rev-vdW-DF2 predicts that splitting of Hf(NH)F4* into HfF4* + NH* on the mixed hafnium/nitrogen-terminated HfN(100) surface (remark: this method puts whole depositions too far uphill) has a ΔEr (each adsorbed species calculated separately) of 2.00 eV.
PBEsol on rescaled r2SCAN geometries predicts that the Ir_Cu + C_i defect complex in Cu [Fm-3m] (108-site supercell, 1.89 Å apart, sharing 4 host neighbours, C beside 5 Cu) (remark: not checked against measurements) has an Eb (positive if bound) of 0.496 eV.
rev-vdW-DF2 gives gaseous Fe(C19H33)(C5H5) (C19H33 has SMILES CCCCCCCCCCCCCCc1ccc[cH-]1) (from the crystal with space group C2/c, 4 formula units per primitive cell) a μ of 0.46 D and a d_avg(Fe–C) of 2.034 angstrom.
r2SCAN-D4/SMD//B3LYP-D4 with no outer waters predicts that the aqueous conversion of [Fe(NH2OH)2(H2O)4]²⁺ (octahedral, quintet, ligand bound by 1 O on N and 1 amine N, protonated at O on N and amine N) to [Fe(NH2OH)2(H2O)4]²⁺ (octahedral, quintet, ligand bound by 2 O on N, protonated at amine N ×2) (ligand, in any protonation state: hydroxylamine) (remark: not checked against measurements) has a standard Gibbs free energy change at 25 °C of 8.6 kJ/mol.